Calculated properties

C on Si's site near the interface of pseudomorphic Si0.75Ge0.25 on Si(001), 3.4 Å deep in Si0.75Ge0.25, measured from interface 1 by TASK (remark: one site in one model; shallow levels aren't counted) → charge state stable throughout the band gap of Si0.75Ge0.25 0.00 e
α-cristobalite SiO2(101) with 4.9 single silanols per nm², band of the O-H stretch of weakly hydrogen-bonded OH bonded to Si (the lower in wavenumber of 2 such; 2 modes per cell) at the reacting site before the step Ru(chd)(CO)3 → Ru(chd)(CO)2* + CO (chd = 1,3-cyclohexadiene), 1.6 nm² cell by DFT-PBEsol → average interatomic distance in the bonds that stretch 0.985 angstrom
the reaction cyclo[C(CH3)CH2CH2CH2CH2]* → cyclo[C(CH3)CH2CH2CH2CH]* + H* on Rh(100) by rev-vdW-DF2 (remark: not checked against measurements) → ΔE of reaction with adsorbates at infinite separation -0.54 eV
monoclinic HfO2 (P21/c), La_Hf-La_Hf, charge -1, spin 1/2, about C1 symmetry, nucleus: O with 2 Hf at 2.08 to 2.12 Å and 2 La at 2.38 to 2.39 Å, 2.52 Å from the atom with the most spin by PBEsol on HSE06 geometries (remark: this charge is never the stable one) → ¹⁷O Fermi contact term -4.49 MHz, A_dip(¹⁷O) (A∥ = A_iso + 2A_dip) -10.2 MHz, site spin magnetisation (Voronoi-cell integration) 0.062 electrons
GaP (gallium phosphide), Sn_P, charge 0, spin 1/2, about C1 symmetry, nucleus: Ga with 3 P at 2.35 to 2.36 Å and 1 Sn at 2.52 Å, 2.52 Å from the atom with the most spin by DD-PBE0 on HSE06 geometries (remark: the isotropic part lacks core polarization) → isotropic hyperfine parameter a(⁶⁹Ga) -39.6 MHz, anisotropic part (A∥ − a_iso)/2 of the ⁶⁹Ga hyperfine interaction -0.68 MHz
a Ge dangling bond (backed by two Si and one Ge) near the interface of SiO2 on relaxed Si0.5Ge0.5(001), 1.4 Å into the Si0.5Ge0.5 from interface 1, total charge +1, reaction: Ge-H + H on an anion → bare Ge + H2 by r²SCAN + harmonic transition-state theory (remark: one path at one site in one model; only H's modes are counted; no tunnelling; the same calculation in HSE06 missed its lab check) → H/D KIE for the reverse step at 125 °C 2.4, H/D KIE for the reverse step at 400 °C 2.2
GaAs (gallium arsenide), B_Ga-H_i, charge -1, C3v symmetry, local vibrational mode: the highest of 4, mainly a stretch of B-H by DFT (r2SCAN) → harmonic frequency 2454 cm-1, harmonic wavenumber for a supercell of 64 lattice sites with single-k-point sampling 2449 cm-1, ω_harm (defect H → D) 1803 cm-1, harmonic wavenumber ν̃ after ¹¹B → ¹⁰B isotope substitution of the defect boron atom 2463 cm-1
amorphous indium zinc oxide with an atomic In:Zn ratio of 2:1, O atom (neighbours In at 2.04 Å (which has 5 O), In at 2.10 Å (5 O), In at 2.10 Å (5 O); 3.03 Å from the defect) at an O vacancy (charge +2; the missing O was bonded to 4 In and 1 Zn; nearest metals Zn at 2.3 Å, In at 2.4 Å, In at 2.4 Å, In at 2.5 Å and In at 2.8 Å) by HSE06 ΔSCF on r²SCAN geometries (remark: not checked against measurements; a learned potential made the glass; includes a lasting rearrangement of the glass; without the cell's charged background, about 0.2 eV higher per unit of positive charge) → core-electron binding energy shift ΔCEBE of O 1s from the O mean in the defect-free film -0.20 eV
amorphous In-Ga-Zn oxide (In:Ga:Zn = 1:4:1), O atom (of a hydroxyl; neighbours Ga at 1.93 Å (which has 5 O), In at 2.30 Å (6 O); H at 0.967 Å; 0.97 Å from the defect) at interstitial H (charge +1; as a hydroxyl; nearest metals Ga at 2.4 Å, In at 2.8 Å, Ga at 2.8 Å, Ga at 3.0 Å and In at 3.1 Å) by DFT (r2SCAN) (remark: such values missed their lab check; a learned potential made the glass; the sign means little, as η is near 1) → ¹⁷O quadrupole coupling constant (C_Q) 7.46 MHz, electric field gradient asymmetry parameter 0.80
Zn on Al's site near the interface of amorphous Al2O3 on amorphous In3GaZn2O8, 0.7 Å into the amorphous Al2O3 from interface 2, at a site bonded to 5 O by DFT (r2SCAN) (remark: one site in one model; shallow levels aren't counted) → thermodynamically stable charge state for all Fermi levels in the gap of amorphous In3GaZn2O8 -1 e
a free-standing (100) film of 8 cation layers cut from tetragonal (P42/nmc) Hf0.5Zr0.5O2, indexed on a 3.6 × 3.6 × 5.2 Å cell, Hf and Zr in alternate planes, with 1 HF taken up on each face per 37 Å² cell by PBEsol on r²SCAN+rVV10 geometries (remark: not checked against measurements; the bare film is only metastable; it may have no barrier to the lower form; only metastable) → ΔE_ads per HF vs. the bare slab (exothermic if negative) -2.643 eV
TaCl5* dissociation into TaCl4* and Cl* on Si-terminated TaSi2(10-12) with 13.8 preadsorbed H atoms per nm², simulation cell of 1.53 nm² in the surface plane by r²SCAN+rVV10//rev-vdW-DF2 (remark: the same calculation in rev-vdW-DF2 missed its lab check on clean surfaces' barriers; the surface itself rearranges) → transition-state energy relative to the adsorbed reactant 1.01 eV
silicon (111) with a full monolayer of CH3, one on each top-layer atom, etch step (*Si)3Si(CH3) + HCl(g) → (*Si)3SiCl + CH4(g) (HCl replacing CH3), periodic slab with a lateral area of 1.15 nm² by HSE06-D3(BJ)//r²SCAN+rVV10 with a ωB97M-V cluster correction (remark: not checked against measurements) → adsorption energy E_ads before reaction (negative = exothermic) -0.13 eV, E(separated products) − E(separated reactants) -1.29 eV, ΔE (separated reactants → adsorbed products) -1.39 eV, energy required to desorb the volatile reaction product 0.09 eV
(La, Li) co-doped anatase TiO2 (1 La_Ti + 1 Li_i in 16 f.u.), most stable configuration found, fully relaxed cell, P1 symmetry, ideal anatase axes with a ≤ b by DFT-PBEsol (remark: not checked against measurements; the cell is polar, so this may be a frozen ferroelectric's response; includes local shifts around the defects) → formal-charge ionic polarization 3.6 μC/cm2
Ge4Se3S (P-1), Sn on Se's site, an ordered alloy, on the 2i site with 3 Ge neighbours at a mean 2.57 Å by hybrid DFT (HSE06) (remark: a charge may not be stable; a lower state may be missing) → zero-phonon line energy E_ZPL for capture of a hole by the defect with charge -1 0.82 eV, Franck-Condon shift d_FC for capture of a hole by a center of charge -1 0.20 eV, average phonon energy ⟨ħω⟩ for hole trapping at a defect of charge -1 17 meV, lower limit on the Huang–Rhys factor for hole capture by a center of charge -1 12.2, classical activation barrier to radiationless hole capture at a centre of charge -1 0.47 eV, PL peak position for radiative hole capture by the -1 charge state 0.62 eV
Si–O bond cleavage in SiF3-OTi(OH)3 (titanium silicate cluster model) by H3PO4 in aqueous solution, 3 additional explicit H₂O, etchant at 1 mol L⁻¹, associative reaction path by PBE0-D3(BJ)/SMD//B3LYP-D4 (remark: this method missed its lab check; includes the metal's uptake of water; the metal may hold too few waters; forms with a further bridge, which can be much lower, were left out) → Gibbs free energy of the reactant complex relative to the separated reactants at 25 °C 4.8 kJ mol⁻¹, Gibbs free energy change at 25 °C from the separated reactants to transition state 1 (Si-O bond-forming step) 24.4 kJ mol⁻¹, free energy of intermediate 1 (adduct) at 25 °C with respect to the separated reactants -2.7 kJ mol⁻¹, Gibbs energy ΔG at 25 °C of transition state 2 (2 hydrogen transfers) referenced to infinitely separated reactants 36.6 kJ mol⁻¹, G(INT2, adduct) − G(separated reactants) at 25 °C 23.2 kJ mol⁻¹, free energy of the product complex with respect to the isolated reactants at 25 °C 25.4 kJ mol⁻¹